Simulation summary

formula; space group; method; long-wavelength refractive index; optical dielectric constant; index of refraction n for 589 nm light; static electronic birefringence; birefringence (λ = 589 nm); V-number
K3PbIn3Br8; R-3m; r2SCAN+rVV10 shifted to the HSE06 gap; 1.94; 3.77; 2.02; 0.009; 0.011; 16